Simulation summary

With r2SCAN meta-GGA, we obtain for takedaite (calcium orthoborate) (remark: without LO-TO splitting) an ω_max(Γ) of 1275 1/cm.